Simulation summary

Compound  Space group  System  Theory  Remark  Result  lab value
Ti4FeRh  P4/mmm  (110) surface, 6.4 Å film  r2SCAN+rVV10  -  density of states within about 0.2 eV of the Fermi level 1.095 states/eV per atom  -
Ti3RhIr8  P2/m  -  DFT-PBEsol  -  elastic Debye temperature 438.1 K  -
SiWO5  C2/c  Bi_Si, 1-in-4 replacement  LDA+U  doubtful: the moment doesn't fit the electron count, so bands are partly filled on this k-mesh  computed widest gap near the Fermi level 1.826 eV; computed gap between filled and empty levels 0.000 eV  -
SrGa2O4  I-42d  V_Sr[0], 28-atom simulation cell  DFT-PBEsol  -  computed widest gap near the Fermi level 2.715 eV; computed gap between filled and empty levels 0.000 eV  undoped SrGa2O4 (phase not stated): optical gap = 4.7 eV (optical absorption)
MoRu2  P63/mmc  (0001) facet, 19.6 Å thick film  DFT-PBEsol  -  surface energy 2.41 J/m²  -
Au6GeBi2  P-3m1  (0001) facet, 17.4 Å thick film  DFT-PBEsol  -  surface energy 0.77 J/m²  -
KNiRhCl6  P312  Ni_Cl[0], 27-atom simulation cell  DFT-r2SCAN  -  net spin moment of the cell 6.999 μB; largest spin moment on one atom 1.561 μB  -
SrMgC4  C2/m  -  r2SCAN+D4  doubtful: it includes the strain energy of another functional's geometry  formation energy 0.03 eV per atom  -
AgCu7  P2/m  -  r2SCAN+D3(BJ)-ATM  -  density of states within about 0.4 eV of the Fermi level 0.280 states/eV per atom  -
SrCa2Ga2  I4/mmm  (100) facet, 7.3 Å thick film  HSEsol  -  computed band gap 0.00 eV  -
InGaAlP3  Cmc21  (110) facet, 3.9 Å thick film  r2SCAN+D3(BJ)  -  ionization energy 5.93 eV  -
Ca2Co3O5  Cmmm  -  MACE-MPA-0 (machine-learned potential)  -  highest zone-centre vibration of the computed cell 449.7 cm⁻¹  -
M-EuTaO4  -  N_O (3-fold site), 1-in-16 replacement  DFT-PBEsol  -  substitution energy 4.97 eV  -
BSe  R3m  -  HISS  -  electron effective mass 0.35 electron masses  -
RuRh2Co  P4/mmm  (110) facet, 7.5 Å thick film  DFT (LDA)  -  work function 5.33 eV  -
Zr4NbC5  R-3m  V_Zr[0] (site 1 of 2), 30-atom host supercell, chemical potentials taken from the elemental phases  optB88-vdW  doubtful: it includes the strain energy of another functional's geometry  formation energy 8.05 eV  -